Within r2SCAN, Zr₅Ni₄Al (201) (space group P4/m, tetragonal) (no spin) is found to have a surface energy σ of 1.84 J/m².

Ba₄UN₄ (111) (space group C2, monoclinic) was studied in r2SCAN, where its surface energy σ equals 0.30 J/m².

Rb₂HgAsBr₆ (110) (space group Fm3̄m, cubic) was studied in r2SCAN, where its surface energy σ equals 0.08 J/m².

Within r2SCAN, Sc₃ReO (130) (space group Cmcm, orthorhombic) is found to have a surface energy σ of 1.19 J/m².

GaTi₈N₄ (130) (space group I4/m, tetragonal) was studied in r2SCAN, where its surface energy σ equals 2.24 J/m².

Zn₃BeS₄ (110) (space group I4̄2m, tetragonal) was studied in r2SCAN, where its surface energy σ equals 0.58 J/m².

BaAg₆Ge₂ (112) (space group P4/mmm, tetragonal) was studied in r²SCAN+rVV10, where its surface energy σ equals 0.98 J/m².

Within r²SCAN+U, CaMnSnO₄ (011) (space group Pmc2₁, orthorhombic) (remark: may be polar) is found to have a surface energy σ of 1.14 J/m².

Within r2SCAN, ZrNi₄Zn (110) (space group F4̄3m, cubic) (no spin) is found to have a surface energy σ of 2.27 J/m².

ZrTiCo (102) (space group Pnma, orthorhombic) (no spin) was studied in r2SCAN, where its surface energy σ equals 2.12 J/m².

ZnAlPS (011̄8) (space group R3m, rhombohedral) was studied in r2SCAN, where its surface energy σ equals 0.82 J/m².

Cs₃MnBr₅ (101) (space group I4/mcm, tetragonal) was studied in r2SCAN, where its surface energy σ equals 0.16 J/m².

AgZnGaTe₃ (110) (space group I4̄2d, tetragonal) was studied in r²SCAN+rVV10, where its surface energy σ equals 0.40 J/m².

La₃HgO₂ (001) (space group Immm, orthorhombic) was studied in r2SCAN, where its surface energy σ equals 0.83 J/m².

V₆CoNi (210) (space group Pm3̄, cubic) (no spin) was studied in r2SCAN, where its surface energy σ equals 3.13 J/m².

Within r2SCAN, Ra₂Sn (010) (space group Pnma, orthorhombic) is found to have a surface energy σ of 0.47 J/m².

The (110) surface of Nb2Ni3Se8 (space group Pbam) (no spin) was studied in r2SCAN, where its surface energy σ equals 0.18 J/m².

Rb₅AsS₄Br₂ (110) (space group Amm2, orthorhombic) was studied in r²SCAN+rVV10, where its surface energy σ equals 0.29 J/m².

Within r2SCAN, Li₂TaNbO₆ (011̄2) (space group R3, rhombohedral) is found to have a surface energy σ of 0.97 J/m².

Within r²SCAN+rVV10, the (100) surface of AgInSiTe4 (space group I-4) is found to have a surface energy σ of 0.45 J/m².

SrMg₂Sb₂ (202̄1) (space group P3̄m1, trigonal) was studied in r²SCAN+rVV10, where its surface energy σ equals 0.70 J/m².

Within r2SCAN, Li₂BaMg₁₀ (011) (space group Fmmm, orthorhombic) is found to have a surface energy σ of 0.70 J/m².

V₃N₂ (101̄) (space group C2/m, monoclinic) was studied in r2SCAN, where its surface energy σ equals 1.68 J/m².

The (114) surface of NbAs (space group I41md) was studied in r2SCAN, where its surface energy σ equals 2.05 J/m².